LDA run on β-silicon nitride, neutral V_N (site 1 of 2), N-rich limit, 28-atom supercell (remark: doubtful: it includes the strain energy of another functional's geometry) finished: energy of formation = 6.14 eV
LDA run on Ba2SrTi3O9 (space group P4mm), neutral O vacancy (site 3 of 6), 30-atom cell, from the pure elements finished: energy of formation = 5.95 eV
r2SCAN+D3(BJ) run on monoclinic SnHfTe3S (space group Pm), neutral S_Sn, 24-atom supercell, referenced to the pure elements finished: energy of formation = 1.35 eV
WC run on trigonal Ga4In2N3As3 (space group P3m1), neutral As_In (3-fold site), 36-atom supercell, referenced to the pure elements (remark: doubtful: it includes the strain energy of another functional's geometry) finished: energy of formation = 2.13 eV
GGA-PBE run on rhombohedral Al2CuIrSc4 (space group R-3m), neutral V_Al, 32-atom supercell under +0.5% (0001) biaxial strain ({111} of the parent cubic lattice), pure-element chemical potentials finished: energy of formation = 1.07 eV
r2SCAN+D3(BJ) run on monoclinic ordered PtGe0.25Si0.75 (space group Pm), neutral V_Pt (site 1 of 4), 32-atom supercell, referenced to the pure elements (remark: doubtful: it includes the strain energy of another functional's geometry) finished: energy of formation = 2.07 eV
GGA-PBE run on monoclinic Al3Ga2InN6 (space group Cm), neutral V_N (next to 3 Al and 1 Ga), 36-atom supercell, referenced to the pure elements finished: energy of formation = 4.80 eV
PBE+D3(BJ) run on triclinic Al2In4As3Sb3 (space group P1), neutral V_Sb (next to 4 In), 24-atom supercell, referenced to the pure elements (remark: doubtful: it includes the strain energy of another functional's geometry) finished: energy of formation = 1.78 eV